* bare m-HfO₂(1̄11) surface, intact adsorbed Si2Cl6, adsorption density 0.76 nm⁻²: r2SCAN on r2SCAN+rVV10 geometries (remark: at best metastable, as a reacted form is lower) shift of the vacuum level by the adsorbate (relative to the adsorbate-free surface) 0.56 eV